Calculated properties

TM predicts that rhombohedral Ba₄N₂HBr in R3̄m has a calculated minimum vertical band gap of 1.071 eV.
DFT-HSE06 predicts that the (0 1 0) monoclinic MgAgInSe₃ surface in Cm (6.4 Å thick film) has a calculated minimum vertical band gap of 2.274 eV.
BEEF-vdW predicts that Pb4SnS3Se2 in Cm has a calculated minimum vertical band gap of 0.530 eV.
DFT-HSE06 gives the (11-20) surface of Cd2HgSSe2 in P3m1 (4.3 Å film) a calculated minimum vertical band gap of 2.506 eV.